Simulation summary

Formula; Symmetry; System; Method; Remark; Surface energy [J/m2]
orthorhombic ordered W0.5Mo0.5; #65; (010) surface, film 4.5 angstroms in thickness; DFT-r2SCAN; -; 3.14
orthorhombic Nb2TaCN2; #71; (010) surface, film 4.4 angstroms in thickness; PET-OMat-S (machine-learned potential); -; 1.07
tetragonal MgNaAs; #129; (001) surface, film 14.2 angstroms in thickness; DFT-PBEsol; -; 0.29
orthorhombic Sn8PtPd; #21; (100) surface, film 9.6 angstroms in thickness; DFT-r2SCAN; doubtful: it includes the strain energy of another functional's geometry; 0.72
monoclinic PdPtTe4; #14; (010) surface, film 9.9 angstroms in thickness; LAK; doubtful: it includes the strain energy of another functional's geometry; -0.02
SnO2; P3121; (0001) surface, 10.4 Å film; DFT-PBEsol; -; 0.58
orthorhombic Nb3Hf2; #69; (010) surface, film 4.9 angstroms in thickness; DFT-PBE; -; 1.74
trigonal NiCo2Si6; #164; (10-10) surface, film 6.5 angstroms in thickness; DFT-PBEsol; -; 2.12
InAgTe2 chalcopyrite; -; (110) surface, film 6.7 angstroms in thickness; PET-MAD-S 1.6 (machine-learned potential); -; 0.28
HfZr; P-6m2; (11-20) surface, 9.5 Å film; DFT-PBE; doubtful: it includes the strain energy of another functional's geometry; 1.73
PtNiSi2; Pmc21; (010) surface, 5.8 Å film; DFT-PBEsol; -; 2.30
tetragonal NbP; #109; (110) surface, film 3.5 angstroms in thickness; revPBE; doubtful: it includes the strain energy of another functional's geometry; 1.93